{"compound": "bond scission of adsorbed AlH3Cl that gives AlH2Cl* and H* on molybdenum (110)", "method": "rev-vdW-DF2", "remark": "this method missed its lab check; a bond is so stretched that an adsorbate may be little more than its pieces; the program warned about an electronic state; the barrier may be too low, as DFT didn't follow the whole path", "activation energy from the adsorbed reactant [eV]": 0.41}
{"compound": "N2H4* dissociation to 2 NH2* on Ru(0001) pre-covered with 11.8 O atoms/nm²", "system": "lateral cell area: 1.02 nm²", "method": "optB88-vdW//rev-vdW-DF2", "remark": "the same calculation in rev-vdW-DF2 missed its lab check on clean surfaces' barriers; the layer rearranges into a higher form than its reference, and a lower one may exist", "activation energy from the adsorbed reactant [eV]": 0.96, "reverse E_a relative to isolated adsorbed products [eV]": 1.74, "transition-state energy relative to that on the clean surface, both referenced to the gas phase [eV]": 0.90}
{"compound": "CO_ad → C_ad + O_ad on the (111) surface of Rh", "method": "r2SCAN+rVV10//rev-vdW-DF2", "remark": "the same calculation in rev-vdW-DF2 missed its lab check; the slab's lower magnetic state isn't used", "activation energy from the adsorbed reactant [eV]": 2.83, "saddle-point energy with respect to the gaseous reactant [eV]": 0.53}
{"compound": "bond scission of adsorbed CH3C(O)CC(CH3)O that gives CH3C(O)CC(CH2)O* and H* on iridium (211)", "method": "RPBE//rev-vdW-DF2", "remark": "the barrier may be too low, as DFT didn't follow the whole path", "activation energy from the adsorbed reactant [eV]": 1.15}
{"compound": "hydrogen loss from adsorbed SiH2I (SiH2I* → SiHI* + H*) on the Mo/Si-terminated (110) slab of tetragonal MoSi2", "method": "rev-vdW-DF2", "remark": "this method missed its lab check", "activation energy from the adsorbed reactant [eV]": 0.23}
{"compound": "CH3F* → CH3* + F* on the Si-terminated C54-TiSi2(111) surface", "method": "RPBE//rev-vdW-DF2", "activation energy from the adsorbed reactant [eV]": 0.91, "saddle-point energy with respect to the gaseous reactant [eV]": 0.97}